| formula | symmetry | theory | volume [Å³/atom] |
|---|---|---|---|
| CeAgH2Br8 | P-1 | r2SCAN+rVV10 | 28.5 |
| LaZn4Si3 | P4/mmm | r2SCAN meta-GGA | 17.9 |
| Y2NiPd | P2_1/m | r2SCAN meta-GGA | 21.2 |
| ordered Ba0.5Ca0.5Sn3 | P-6m2 | r2SCAN meta-GGA | 30.0 |